First-principles data

Nb3V3O8 (No. 31) by r2SCAN+U -> magnetic moment 0.00 μB/atom
HfGe4S6 (No. 161) by HSE06, on the structure from r2SCAN+rVV10, of the electrons alone, at long wavelengths -> birefringence in HSE06 0.103, refractive index in HSE06 3.144
ScPdZn (Cmcm), (021) surface by DFT-r2SCAN -> surface energy 1.46 J/m2
As2Se2O7 (Imm2), (100) surface by r2SCAN+rVV10 -> surface energy 0.36 J/m2